crystal & symmetry & functional & remark & enthalpy of mixing ΔH$_{mix}$ from the Fm$\bar{3}$m end members ZrN and InN [meV atom⁻¹] \\
\hline
orthorhombic ZrIn$_2$N$_3$ & Immm & DFT-PBE & doubtful: the cell and its end members may not have kept one structure & 180.5 \\